DFT results

NaBaBi [P-62m], holes by HSE06 + SOC => Seebeck coefficient S at T = 900 K and doping concentration 1e+18 cm⁻³ -68 uV/K, Seebeck coefficient S at T = 900 K and doping concentration 1e+19 cm⁻³ 357 uV/K, Seebeck coefficient S at T = 900 K and doping concentration 1e+20 cm⁻³ 218 uV/K, Seebeck coefficient S at T = 900 K and doping concentration 1e+21 cm⁻³ 89 uV/K